Simulation summary

Q: What does GFN1-xTB (tight binding) give for 3R-WS2 [R3m] (+3.6% shear strain between [1-100] and [0001])?
A: The softest optical mode frequency at q = 0 (negative if unstable) is 309.0 cm^-1.